Calculations on Rh dissolved in ZrSi2 (zirconium disilicide) (space group Cmcm, no. 63) (rich limits from the elemental reference phases or the onset of spontaneous vacancy formation, neglecting secondary compound phases) with RPBE on r2SCAN geometries (remark: the same calculation in r2SCAN missed its lab check) yield an activation energy for Si-vacancy-mediated diffusion at equilibrium under Zr-rich conditions, referenced to the most stable site of 1.55 eV and an equilibrium activation energy Q for diffusion via Si vacancies in the Si-rich limit, measured from its lowest-energy site of 3.09 eV.